Calculated properties

Ir(CH2CHCH2)3 adsorbed on O-precovered Ir(111) with 7.4 O atoms per nm², in-plane cell area 1.61 nm²
functional: r²SCAN+rVV10//rev-vdW-DF2
remark: the same calculation in rev-vdW-DF2 missed its lab check on clean surfaces
adsorption energy (negative if bound): -1.61 eV

CoCp(CO)2 adsorbed on Si0.5Ge0.5(100), with OH on each dimer's Si and H on its Ge, on alternate sides of the row, 0.82 intact molecules per nm²
functional: RPBE-D3//r²SCAN+rVV10
remark: not checked against measurements; one random arrangement of the alloy
adsorption energy (negative if bound): -0.65 eV

HI on the Al-terminated (110) surface of Al3Ta precovered with 6.5 I/nm², in-plane cell area 1.4 nm²
functional: RPBE//rev-vdW-DF2
remark: the same calculation in rev-vdW-DF2 missed its lab check on clean surfaces; the layer has a lower arrangement that the search missed
adsorption energy (negative if bound): 0.05 eV

SiH3(NMe2) adsorbed on bare amorphous HfO2, 0.84 intact molecules per nm²
functional: rev-vdW-DF2//r²SCAN+rVV10
remark: not checked against measurements; one small patch, and a learned potential made the glass
adsorption energy (negative if bound): -1.77 eV

MoOCl4 adsorbed on H-terminated Si(111), with one H on each top Si atom, 0.87 intact molecules per nm²
functional: rev-vdW-DF2//r²SCAN+rVV10
remark: not checked against measurements; the gap nearly closes, so it's sensitive to the cell and method
adsorption energy (negative if bound): -0.62 eV

CH3CH(CH3)OH(ads) on C2H5-precovered Ru(0001) with a C2H5 areal density of 4.9 × 10^14 cm⁻², in-plane cell area 1.02 nm²
functional: optB88-vdW//rev-vdW-DF2
remark: the same calculation in rev-vdW-DF2 missed its lab check on clean surfaces; the layer has a lower arrangement that the search missed; the search may have missed a lower arrangement of the layer
adsorption energy (negative if bound): -0.70 eV
change in adsorption energy from the clean surface (positive if weaker): 0.26 eV

AlCl3 adsorbed on (111)-oriented, Al/Sc-terminated Al3Sc after predeposition of 16.4 Al atoms per nm², in-plane cell area 1.16 nm²
functional: optB88-vdW//rev-vdW-DF2
remark: the same calculation in rev-vdW-DF2 missed its lab check on clean surfaces; the surface itself rearranges; an adsorbed state may be short-lived
adsorption energy (negative if bound): -1.89 eV
change in adsorption energy from the clean surface (positive if weaker): -0.05 eV

zinc-blende ZnS(110) with one H2S per top-layer Zn, one in three split into SH and H, with adsorbed CH4, 0.82 intact molecules per nm²
functional: rev-vdW-DF2//r²SCAN+rVV10
remark: not checked against measurements
adsorption energy (negative if bound): -0.15 eV

CH4 adsorbed on fluorinated α-Al2O3(0001), with 5.1 terminal F and 5.1 bridging F per nm², coverage 0.73 per nm², intact
functional: RPBE-D3//r²SCAN+rVV10
remark: not checked against measurements
adsorption energy (negative if bound): -0.11 eV

Co(CO)4 on the Si-terminated (111) surface of CoSi2 precovered with 8.1 H/nm², in-plane cell area 1.12 nm²
functional: rev-vdW-DF2
remark: this method missed its lab check on clean surfaces; the layer has a lower arrangement that the search missed
adsorption energy (negative if bound): -1.91 eV
change in adsorption energy from the clean surface (positive if weaker): -0.02 eV

CH4 on hydroxylated MgO(111) with a bridging-OH density of 13.1 per nm², 1.09 intact molecules per nm²
functional: RPBE-D3//r²SCAN+rVV10
remark: not checked against measurements
adsorption energy (negative if bound): -0.18 eV

AlCl3 on the Al-terminated (110) surface of Al3Ti precovered with 17.9 Ti/nm², in-plane cell area 1.4 nm²
functional: r²SCAN+rVV10//rev-vdW-DF2
remark: the same calculation in rev-vdW-DF2 missed its lab check on clean surfaces; the surface itself rearranges; may include the slab's own magnetism; the program warned about an electronic state; an adsorbed state may be short-lived; it may split as it lands
adsorption energy (negative if bound): -3.64 eV
change in adsorption energy from the clean surface (positive if weaker): -1.50 eV

pyridine/Nb(110), clean surface, 0.81 intact molecules per nm²
functional: vdW-DF2
remark: the same calculation in r2SCAN+rVV10 missed its lab check
adsorption energy (negative if bound): -1.42 eV

atomic N adsorbed on fluorinated monoclinic ZrO2(001), with 7.5 bridging F per nm², 0.93/nm² coverage
functional: rev-vdW-DF2//r²SCAN+rVV10
remark: not checked against measurements; a bond of the surface opens
adsorption energy (negative if bound): -2.05 eV
adsorption energy (against half a free N2 molecule): 3.11 eV

SiCl4 on CO-covered, Si-terminated NiSi2(111) (CO coverage 7.8 nm⁻²), in-plane cell area 1.15 nm²
functional: rev-vdW-DF2
remark: this method missed its lab check on clean surfaces; an adsorbed state may be short-lived; the layer has a lower arrangement that the search missed; the layer is metastable
adsorption energy (negative if bound): -0.48 eV
change in adsorption energy from the clean surface (positive if weaker): -0.08 eV

HCOOH adsorbed on germanium (100)-(2×1) terminated with one Cl per dimer atom, 0.78 intact molecules per nm²
functional: r²SCAN+rVV10
remark: not checked against measurements
adsorption energy (negative if bound): -0.53 eV

HNMe2 adsorbed on bare monoclinic WO3(001), 0.92 intact molecules per nm²
functional: HSE06-D3//r²SCAN+rVV10
adsorption energy (negative if bound): -1.44 eV

SiMe3(NMe2) adsorbed on a free monolayer of MoSe2, 0.66 intact molecules per nm²
functional: ωB97M-V//r²SCAN+rVV10
remark: not checked against measurements
adsorption energy (negative if bound): -0.66 eV

atomic I adsorbed on Si-terminated Mo3Si(110) precovered with 8.9 Cl per nm², 1.35 nm² cell
functional: rev-vdW-DF2
remark: this method missed its lab check on clean surfaces; the layer rearranges into a higher form than its reference, and a lower one may exist
adsorption energy (negative if bound): -1.16 eV
change in adsorption energy from the clean surface (positive if weaker): 1.40 eV

GaMe3 adsorbed on bare 4H-SiC(11-20), 0.93 intact molecules per nm²
functional: HSE06-D3//r²SCAN+rVV10
remark: the same calculation in r2SCAN+rVV10 missed its lab check; partly dissociated, with a bond stretched by over 18%; at best metastable, as a reacted form is lower in r2SCAN+rVV10
adsorption energy (negative if bound): -2.80 eV

BCl3 on amorphous Si3N4 with fluorine at 4.3 per nm² and NH at 4.3 per nm², 0.86 intact molecules per nm²
functional: ωB97M-V//r²SCAN+rVV10
remark: not checked against measurements; one small patch, and a learned potential made the glass; the surface is metastable, as it has a lower form
adsorption energy (negative if bound): -1.14 eV

Al(CH3)Cl2/Ni2Al3(10-11) (Al-terminated)
functional: rev-vdW-DF2
remark: this method missed its lab check
adsorption energy (negative if bound): -2.36 eV
formation energy (against Al(s), CH4(g), HCl(g) and H2(g)): -3.90 eV

acetylacetone (enol) adsorbed on GaAs(100)-(2×2), ending in As dimers with one H each, 0.78 intact molecules per nm²
functional: ωB97M-V//r²SCAN+rVV10
remark: not checked against measurements
adsorption energy (negative if bound): -0.75 eV

(CH3)3CNH2 adsorbed on I-precovered Mo(110) with 5.3 I atoms per nm², in-plane cell area 1.12 nm²
functional: RPBE//rev-vdW-DF2
remark: the same calculation in rev-vdW-DF2 missed its lab check on clean surfaces
adsorption energy (negative if bound): 0.65 eV
change in adsorption energy from the clean surface (positive if weaker): 1.01 eV

Al(CH3)3 adsorbed on Al/Ir-terminated IrAl(110) precovered with 7.8 Cl per nm², 1.02 nm² cell
functional: optB88-vdW//rev-vdW-DF2
remark: the same calculation in rev-vdW-DF2 missed its lab check on clean surfaces; the layer rearranges into a higher form than its reference, and a lower one may exist; it may split as it lands
adsorption energy (negative if bound): -0.99 eV

AlCpCl2 adsorbed on Al/Cu-terminated θ-CuAl2(101)
functional: rev-vdW-DF2
remark: this method missed its lab check
adsorption energy (negative if bound): -1.67 eV
formation energy (against Al(s), CH4(g), HCl(g) and H2(g)): 1.99 eV

SiH4 adsorbed on (112)-oriented, Si-terminated tetragonal WSi2 after prior adsorption of 16.9 F atoms/nm², in-plane cell area 1.24 nm²
functional: r²SCAN+rVV10//rev-vdW-DF2
remark: the same calculation in rev-vdW-DF2 missed its lab check on clean surfaces; the surface itself rearranges; the layer has a lower arrangement that the search missed; may include a further rebuilding of the surface
adsorption energy (negative if bound): -0.22 eV
change in adsorption energy from the clean surface (positive if weaker): 0.00 eV

CH2 adsorbed on α-cristobalite SiO2(101) with 2.4 OSiMe3 and 2.4 OH per nm², coverage 0.61 per nm², intact
functional: HSE06-D3//r²SCAN+rVV10
remark: not checked against measurements; distant slab atoms move, so it may depend on the cell's size; one of several forms of this termination; at best metastable, as a reacted form is lower in r2SCAN+rVV10
adsorption energy (negative if bound): -0.24 eV

CH3CH2OH adsorbed on Rh(111) precovered with 1.3 hfac per nm², 1.57 nm² cell, hfac: hexafluoroacetylacetonate
functional: r²SCAN+rVV10//rev-vdW-DF2
remark: the same calculation in rev-vdW-DF2 missed its lab check on clean surfaces; the slab's lower magnetic state isn't used
adsorption energy (negative if bound): -1.44 eV

surface fragment Al(Me-amd)Cl2 on the Al/Ru-terminated (110) face of RuAl, Me-amd: N,N'-dimethylacetamidinate
functional: RPBE//rev-vdW-DF2
remark: the same calculation in rev-vdW-DF2 missed its lab check
adsorption energy (negative if bound): -0.14 eV
formation energy (against Al(s), CH4(g), NH3(g), HCl(g) and H2(g)): 1.86 eV

Al(CH3)2Cl adsorbed on Al/Rh-terminated RhAl(110) precovered with 15.8 Rh per nm², 1.01 nm² cell
functional: rev-vdW-DF2
remark: this method missed its lab check on clean surfaces; an adsorbed state may be short-lived; it may split as it lands
adsorption energy (negative if bound): -2.42 eV
change in adsorption energy from the clean surface (positive if weaker): -0.80 eV

Mo(CO)6 adsorbed on Si-terminated tetragonal MoSi2(112) precovered with 8.5 CO per nm², in-plane cell area 1.65 nm²
functional: rev-vdW-DF2
remark: this method missed its lab check on clean surfaces; the surface itself rearranges; the layer rearranges into a lower form than its reference; an adsorbed state may be short-lived; may include a further rebuilding of the surface; the layer is metastable
adsorption energy (negative if bound): 0.09 eV
change in adsorption energy from the clean surface (positive if weaker): 0.63 eV